cubic Si (No. 227) (pure shear stress on the (001) plane in the [110] direction) was studied in r2SCAN meta-GGA, where its strain energy (at 21% shear strain) equals 215.0 meV/atom, its strain energy (at 24.5% shear strain) equals 284.5 meV/atom, its strain energy (at 28% shear strain) equals 358.7 meV/atom, its strain energy (at 29.8% shear strain) equals 396.0 meV/atom and its strain energy (at 31.5% shear strain) equals 432.7 meV/atom.